First-principles data

With r2SCAN, we obtain for the barium gallium tantalum oxide Ba₂GaTaO₆ (No. 225) (remark: without LO-TO splitting) a highest-frequency Γ mode without LO–TO splitting of 789 cm⁻¹.

With r2SCAN+rVV10, we obtain for the francium copper chloride FrCu₂Cl₃ (No. 63) an energy above the ground-state hull of 22 meV per atom, a density of 5.02 g/cc and a formation energy E_f calculated with spin–orbit coupling (SOC) of -1.187 eV per atom.

With r2SCAN, we obtain for α-Mg2V2O7 (P21/c) a u_rms(O) along a at 298 K of 0.089 angstrom, an O rms displacement from equilibrium along b, ⟨u_b²⟩^(1/2), at 298 K of 0.084 angstrom and an rms vibrational amplitude of oxygen in the c direction at 298 K of 0.086 angstrom.

Calculations on electron carriers in bismuth tantalum oxide Bi₃TaO₇ (No. 2) with HSE06 + spin-orbit coupling yield a Seebeck coefficient at 600 K and a carrier concentration of 1e+18 cm⁻³ of -739 μV/K, a Seebeck coefficient at 600 K and a carrier concentration of 1e+19 cm⁻³ of -541 μV/K, a Seebeck coefficient at 600 K and a carrier concentration of 1e+20 cm⁻³ of -342 μV/K and a Seebeck coefficient at 600 K and a carrier concentration of 1e+21 cm⁻³ of -138 μV/K.

With r2SCAN and r2SCAN+rVV10, we obtain for Cd₂TeSe (No. 160) a total (electronic + ionic) dielectric constant of 10.5.

With r2SCAN, we obtain for zinc fluorogermanate (ZnGeF₆) (No. 148) (for T = 600 K) a lattice thermal conductivity κL in the a direction of 2.6 W m-1 K-1, a κph ∥ b of 2.6 W m-1 K-1 and a phonon thermal conductivity parallel to c of 3.4 W m-1 K-1.

With r2SCAN, we obtain for the calcium tin vanadium oxide CaSnV₂O₈ (No. 12) a 1D u_rms(Ca) at 0 K of 0.054 angstrom, a 1D u_rms(Sn) at 0 K of 0.033 angstrom, a 1D u_rms(V) at 0 K of 0.039 angstrom and a 1D u_rms(O) at 0 K of 0.061 angstrom.

With r2SCAN, we obtain for MgCdZn2Te4 (I-42m) a slope of the CB edge energy vs. temperature at T = 300 K in a fixed cell of -0.19 meV/K, a CBM ZPR (fixed lattice) of -21 meV and a phonon-induced CBM shift at T = 300 K in a fixed cell of -68 meV.